First-principles data

When Cs3Tl2AgBr9 (P-3m1) is calculated with r²SCAN+rVV10, the imaginary dielectric function ε2 (interband only) at 3 eV is 1.7 and the imaginary dielectric function ε2 (interband only) at 5 eV is 2.0.
When TlSr3RhO6 (R-3c) is calculated with r2SCAN, the VB1–VB2 splitting is 0.03 eV.